Computed values

an O vacancy with added F near the interface of amorphous Al2O3 on amorphous In3GaZn2O8 (0.4 Å into the amorphous Al2O3 from interface 2) was studied in HISS (remark: one site in one model; a nearby site is lower; a lower state of another sort isn't counted; includes a wider rearrangement of the stack; a lower structure may be missing; not checked against measurements), where its binding energy of F relative to a free F atom (positive if bound), Fermi level at the VBM of amorphous In3GaZn2O8 equals 2.66 eV, its energy released on binding a free F atom, with the Fermi level at mid-gap of amorphous In3GaZn2O8 equals 4.25 eV and its binding energy of F relative to a free F atom (positive if bound), Fermi level at the CBM of amorphous In3GaZn2O8 equals 5.84 eV.

missing O atom with F added, near the boundary of amorphous HfO2 on amorphous InGa3Zn2O8 (0.7 Å from interface 2 on the amorphous InGa3Zn2O8 side) was studied in DFT-r2SCAN (remark: one site in one model; not checked against measurements), where its fluorine binding energy (positive when bound, relative to the free atom) for a charge-conserving reaction at q = +1 equals 6.36 eV.

W on Ga's site with added F near the interface of amorphous Al2O3 on amorphous InGaZnO4 (2.4 Å into the amorphous InGaZnO4 from interface 1) was studied in DFT-HSE06 (remark: one site in one model; includes a wider rearrangement of the stack; not checked against measurements), where its fluorine binding energy (positive when bound, relative to the free atom) for a charge-conserving reaction at q = +2 equals 5.43 eV, its binding energy of F relative to a free F atom (positive if bound), Fermi level at the VBM of amorphous InGaZnO4 equals 2.57 eV, its energy released on binding a free F atom, with the Fermi level at mid-gap of amorphous InGaZnO4 equals 3.88 eV and its binding energy of F relative to a free F atom (positive if bound), Fermi level at the CBM of amorphous InGaZnO4 equals 5.19 eV.

Within HISS, an O vacancy with added F near the interface of amorphous HfO2 on amorphous In3GaZn2O8 (0.5 Å into the amorphous In3GaZn2O8 from interface 1) (remark: one site in one model; not checked against measurements) is found to have a fluorine binding energy (positive when bound, relative to the free atom) for a charge-conserving reaction at q = +1 of 6.45 eV and a binding energy of F relative to a free F atom (positive if bound), Fermi level at the CBM of amorphous In3GaZn2O8 of 4.93 eV.

Within DFT-HSE06, an O vacancy with added F near the interface of La-doped HfO2/SiO2 on Si(001) (0.2 Å into the amorphous HfO2 from interface 2, the first interface of SiO2 with HfO2) (remark: one site in one model; not checked against measurements) is found to have a fluorine binding energy (positive when bound, relative to the free atom) for a charge-conserving reaction at q = +1 of 6.33 eV.

Within HISS, C substituting for O together with added F near the amorphous SiO2/amorphous InGaZnO4 interface (structural model 2) (2.0 Å from interface 1 on the amorphous InGaZnO4 side) (remark: one site in one model; includes a wider rearrangement of the stack; not checked against measurements) is found to have a fluorine binding energy (positive when bound, relative to the free atom) for a charge-conserving reaction at q = +1 of 3.97 eV and a binding energy of F relative to a free F atom (positive if bound), Fermi level at the CBM of amorphous InGaZnO4 of 3.83 eV.

a Si dangling bond (backed by two O and one Si) with added F near the interface of SiO2 on Si(111) (1.4 Å from interface 1 on the amorphous SiO2 side) was studied in DFT-HSE06 (remark: one site in one model; the site was built around H, so may be tight; a lower structure may be missing; not checked against measurements), where its fluorine binding energy (positive when bound, relative to the free atom) for a charge-conserving reaction at q = 0 equals 6.60 eV, its binding energy referenced to a single F atom in vacuum (p-type limit with EF at the Si VBM, positive for exothermic binding) equals 5.96 eV, its binding energy relative to an isolated F atom with the Fermi level at Si midgap (positive = bound) equals 6.52 eV and its F binding energy with respect to the isolated atom, Fermi energy at the conduction-band edge of Si (positive if binding is favourable) equals 6.60 eV.

Within DFT-r2SCAN, missing O atom with F added, near the boundary of amorphous HfO2 on amorphous In2O3 (1.3 Å from interface 1 on the amorphous In2O3 side) (remark: one site in one model; a nearby site is lower; a lower state of another sort isn't counted; a lower structure may be missing; not checked against measurements) is found to have a binding energy of F relative to a free F atom (positive if bound), Fermi level at the VBM of amorphous In2O3 of 3.42 eV, an energy released on binding a free F atom, with the Fermi level at mid-gap of amorphous In2O3 of 3.98 eV and a binding energy of F relative to a free F atom (positive if bound), Fermi level at the CBM of amorphous In2O3 of 4.54 eV.

an O vacancy with added F near the interface of amorphous HfO2 on monolayer WSe2 (2.0 Å from interface 1 on the amorphous HfO2 side) was studied in HSE06+D3(BJ) (remark: one site in one model; includes a wider rearrangement of the stack; not checked against measurements), where its fluorine binding energy (positive when bound, relative to the free atom) for a charge-conserving reaction at q = +1 equals 7.60 eV.

Within DFT-HSE06, a Si dangling bond (backed by three Si, a centre of the Pb family) with added F near the interface of SiO2/Si0.75Ge0.25(110) strained to Si (located in Si0.75Ge0.25, interface 2 at a distance of 0.8 Å) (remark: one site in one model; the site was built around H, so may be tight; a lower structure may be missing; not checked against measurements) is found to have a fluorine binding energy (positive when bound, relative to the free atom) for a charge-conserving reaction at q = 0 of 5.34 eV, an Eb vs. free F atom (EF = EV of Si0.75Ge0.25, positive when bound) of 5.34 eV, an energy gain on capture of a neutral F atom from vacuum (Fermi level at the centre of the Si0.75Ge0.25 gap, positive if exothermic) of 5.34 eV and an E_bind(F) (isolated-atom reference, exothermic positive, EF = E_CBM of Si0.75Ge0.25) of 5.30 eV.

missing O atom with F added, near the boundary of amorphous HfO2 on amorphous InGaZnO4 (1.0 Å from interface 1 on the amorphous InGaZnO4 side) was studied in DFT-r2SCAN (remark: one site in one model; includes a wider rearrangement of the stack; a lower structure may be missing; not checked against measurements), where its binding energy of F relative to a free F atom (positive if bound), Fermi level at the VBM of amorphous InGaZnO4 equals 3.04 eV, its energy released on binding a free F atom, with the Fermi level at mid-gap of amorphous InGaZnO4 equals 3.80 eV and its binding energy of F relative to a free F atom (positive if bound), Fermi level at the CBM of amorphous InGaZnO4 equals 4.55 eV.

Within HISS, a C dangling bond (backed by three Si) with added F near the interface of nitrided SiO2 on the polar faces of 4H-SiC (1.0 Å into the 4H-SiC from interface 2, the C face, (000-1), of 4H-SiC against nitrided SiO2) (remark: one site in one model; the site was built around H, so may be tight; a lower structure may be missing; not checked against measurements) is found to have a fluorine binding energy (positive when bound, relative to the free atom) for a charge-conserving reaction at q = 0 of 3.56 eV, a binding energy relative to an isolated F atom (positive if bound) with the Fermi level at the 4H-SiC valence band maximum of 3.56 eV, a binding energy relative to an isolated F atom with the Fermi level at midgap of 4H-SiC (positive = bound) of 3.56 eV and a binding energy with respect to free atomic fluorine for a Fermi level at the 4H-SiC conduction-band edge (positive means favourable) of 2.02 eV.